Calculated properties

Calculations on PdRuSc (space group Imma, no. 74) with RPBE yield a theoretical bandgap of 0.00 eV.
Calculations on Zr₂SrBaO₆ (space group P4/mmm, no. 123) with r2SCAN0 yield a theoretical bandgap of 5.91 eV.